{"formula": "perovskite KMgF3", "sg": "Pm-3m", "case": "neutral K vacancy, 40-atom cell", "xc": "PBE+D3", "remark": "doubtful", "total spin moment per cell [Bohr magnetons]": 0.116, "maximum local spin moment [Bohr magnetons]": 0.005}
{"formula": "NbAl", "sg": "P-6m2", "xc": "GGA-PBEsol", "remark": "doubtful: it includes the strain energy of another functional's geometry", "formation energy from the elements [eV/atom]": -0.18}